[vdW-DF2] SrPdPt (space group P-4m2), SL with (m, n) = (2, 2): calculated band gap = 0.00 eV
[PET-OMat-S (machine-learned potential)] Mo6SiGe (space group Pm-3), SL with (m, n) = (1, 1): energy of formation = -0.24 eV per atom
[DFT (PBEsol)] ScInN2 (space group P3m1), SL with (m, n) = (2, 2): mean electron mass = 0.20 electron masses
[r2SCAN meta-GGA] Co2Ni2Si3Ge (space group Pm): density of states within about 0.4 eV of the Fermi level = 0.344 states/eV per atom